TASK run on SiB5CP5 [P3m1] finished: theoretical difference between the minimum direct gap and the fundamental gap with the TASK functional = 1.93 eV